DFT-LDA run on Cu3VSe2S2 (space group Cmm2) finished: ΔH_mix relative to Cu3VS4 (P-43m) and Cu3VSe4 (P-43m) = -3.616 meV/atom